Calculated properties

BiNa₂KTe₃ (space group P2₁3) by r2SCAN+rVV10 => shear modulus μ 9 GPa, elastic modulus 24 GPa
Al₄LiSb₄Br (space group Pmn2₁) by r2SCAN+rVV10 => shear modulus μ 18 GPa, elastic modulus 48 GPa
Bi₄Pb₃Te₆ (space group R3̄m) by r2SCAN+rVV10 => shear modulus μ 23 GPa, elastic modulus 57 GPa
TiCoGa5 (space group I4/mmm) by r²SCAN => shear modulus μ 56 GPa, elastic modulus 144 GPa